| formula | symmetry | system | theory | remark | E_seg per S atom (bulk → relaxed cleavage surface, negative values weaken cohesion) [eV] | relaxed (W_sep − W_sep,pure)/W_sep,pure [%] |
|---|---|---|---|---|---|---|
| cubic molybdenum (Mo) | Im-3m, #229 | (100) cleavage through a layer of substitutional S on Mo sites, 2.52 S per nm² or 1 per 4 primitive cells of the plane, neutral cell, cut between atomic planes 1.58 Å apart | DFT-r2SCAN | this method missed its lab check; r2SCAN probably overstates the clean faces' magnetism | -3.08 | -18.2 |